With HSE06 on r²SCAN geometries, we obtain for an O atom (bonded to 3 In; 3.08 Å from the defect) at interstitial H (charge -1; as H on metal; nearest metals In at 1.8 Å, Zn at 2.0 Å, Zn at 2.4 Å, Zn at 2.5 Å and In at 3.2 Å) in low-density a-InGaZnO<sub>4</sub> model with ρ = 5.24 g·cm⁻³ (remark: such values missed their lab check; a learned potential made the glass; usually not the lowest form at this charge) an oxygen-17 quadrupolar coupling C_Q of 5.51 MHz.